Calculated properties

MgHfPd2 in P4/mmm, no. 123 was studied in WC, where its density of states within about 0.2 eV of the Fermi energy equals 0.566 states/eV per atom and its average vF equals 5.858 10⁵ m/s. Cd2Hg3STe4 in Cm, no. 8 (-0.8% strain applied along the [010] axis) was studied in Stillinger-Weber (force field), where its minimum optical phonon frequency ω_min at the Γ point (imaginary modes negative) equals 37.62 1/cm.